{"compound": "low quartz (SiO2)", "system": "H_i–P_Si, charge +1, spin 1/2, about C1 symmetry, nucleus: O with 2 Si at 1.61 to 1.63 Å, 2.85 Å from the atom with the most spin", "method": "r2SCAN on HSE06 geometries", "remark": "this charge is never the stable one; in a test radical the isotropic part was over 25% off the all-electron value", "¹⁷O hyperfine coupling (A_xx + A_yy + A_zz)/3 [MHz]": -6.40, "¹⁷O axial hyperfine parameter b with A∥ = a + 2b [MHz]": -2.32}
{"compound": "monoclinic HfO2", "system": "F_O, charge 0, spin 1/2, on the O site with 3 Hf at a mean 2.08 Å, about C1 symmetry, nucleus: O with 4 Hf at 2.12 to 2.28 Å, 2.13 Å from the atom with the most spin", "method": "HSE06", "¹⁷O hyperfine coupling (A_xx + A_yy + A_zz)/3 [MHz]": -4.12, "¹⁷O axial hyperfine parameter b with A∥ = a + 2b [MHz]": -7.12, "¹⁷O quadrupole coupling constant [MHz]": 0.41, "nuclear quadrupole coupling asymmetry η": 0.53, "Voronoi spin population of the atom [electrons]": 0.089, "local p-channel spin population (PAW-sphere projection) [electrons]": 0.022}
{"compound": "corundum (Al2O3)", "system": "V_O–C_Al, charge 0, spin 1/2, about C1 symmetry, nucleus: O with 4 Al at 1.80 to 2.03 Å, 2.41 Å from the atom with the most spin", "method": "HSE06", "remark": "this charge is never the stable one", "¹⁷O hyperfine coupling (A_xx + A_yy + A_zz)/3 [MHz]": -16.3, "¹⁷O axial hyperfine parameter b with A∥ = a + 2b [MHz]": -6.43, "¹⁷O quadrupole coupling constant [MHz]": 2.72, "nuclear quadrupole coupling asymmetry η": 0.56, "Voronoi spin population of the atom [electrons]": 0.039, "s-projected spin magnetization within the atom's PAW sphere [electrons]": 0.002}
{"compound": "bixbyite In2O3", "space_group": "Ia-3", "system": "Fe_In, charge +2, spin 3/2, on the In site with 6 O at a mean 2.18 Å, about S6 symmetry, nucleus: O with 1 Fe at 1.91 Å and 3 In at 2.25 to 2.33 Å, 1.91 Å from the atom with the most spin, mean of 6 alike", "method": "r2SCAN on HSE06 geometries", "remark": "in a test radical the isotropic part was over 25% off the all-electron value", "¹⁷O hyperfine coupling (A_xx + A_yy + A_zz)/3 [MHz]": -5.03, "¹⁷O axial hyperfine parameter b with A∥ = a + 2b [MHz]": 4.37}
{"compound": "InGaZnO4", "space_group": "P2/m", "system": "Li on Zn's site next to a vacancy of O, Ga and Zn ordered in rows, charge 0, spin 1/2, on the O site with 3 In and 1 Zn at a mean 2.12 Å, about Cs symmetry, nucleus: O with 1 Zn at 2.03 Å and 3 In at 2.13 to 2.19 Å, 3.94 Å from the atom with the most spin", "method": "DD-PBE0 on HSE06 geometries", "remark": "this charge is never the stable one", "¹⁷O hyperfine coupling (A_xx + A_yy + A_zz)/3 [MHz]": -80.6, "¹⁷O axial hyperfine parameter b with A∥ = a + 2b [MHz]": -11.3, "¹⁷O quadrupole coupling constant [MHz]": 1.36, "Voronoi spin population of the atom [electrons]": 0.075}
{"compound": "m-ZrO2", "system": "Ge_Zr, charge +1, spin 1/2, about C1 symmetry, nucleus: O with 4 Zr at 2.15 to 2.29 Å, 2.53 Å from the atom with the most spin", "method": "DD-PBE0 on HSE06 geometries", "¹⁷O hyperfine coupling (A_xx + A_yy + A_zz)/3 [MHz]": -5.39, "¹⁷O axial hyperfine parameter b with A∥ = a + 2b [MHz]": -4.27, "Voronoi spin population of the atom [electrons]": 0.022}